DFT results

compound & symmetry & theory & result \\
\hline
calcium lanthanum yttrium telluride (Ca$_3$LaY$_2$Te$_6$) & C2/m & r2SCAN+rVV10 & per-atom electron population of the occupied Te(5p) states 4.9; tellurium 5p band centre (filled states only, Fermi level at zero) -4.16 eV \\
Ba4HfAs4 & P42/nmc & r2SCAN+rVV10 shifted to the HSE06 gap & ordinary index n$_o$ at 589 nm (E ⊥ c) 3.47; refractive index along the c axis at 589 nm 3.58 \\